YLa₄Te₅ [I4/m] by r2SCAN+rVV10 -> density of states at the Fermi level with spin-orbit coupling 0.68 per eV per atom
MgGdRbTe₃ [Cmcm] by r2SCAN+rVV10 shifted to the HSE06 gap -> calculated absorption onset energy minus bandgap 0.25 eV, E_onset (direct absorption, α = 10/μm) 2.86 eV, absorption coefficient at 589 nm from direct transitions 0.00 per μm, ideal solar conversion efficiency of a 0.5 micron thick PV cell without phonon-assisted absorption 9.5 %
RhSrSbO₆ [P312] by r2SCAN -> net magnetization 0.00 Bohr magnetons per atom
LaB₁₂H₁₂ [P31c] by r2SCAN -> formation enthalpy -0.31 eV/atom
SrTl₂LiBr₅ [Cmc2₁] by r2SCAN+rVV10 -> m*_h,a 0.40 m₀, effective mass of holes in the c direction 1.0 m₀, m_h* (∥ b) 48 m₀
CrS₂ [R3m] by r2SCAN+rVV10 -> mean atomic volume 16.9 Å3/atom
CuPO₃ [R3̄] by r2SCAN -> copper electric field gradient (V_zz) -6.94 ×10²¹ V/m², EFG asymmetry parameter η at the Cu site 0.44, Cu NQCC (absolute value) 36.9 MHz, highest zero-field quadrupole resonance frequency of the Cu nuclei 19.1 MHz, phosphorus electric field gradient (V_zz) -6.84 ×10²¹ V/m², EFG asymmetry parameter η at the P site 0.58
Fr5AuO2Te [P4/mmm] by r2SCAN+rVV10 shifted to the HSE06 gap -> refractive index perpendicular to the c axis at 589 nm 2.03, refractive index along the c axis at 589 nm 2.16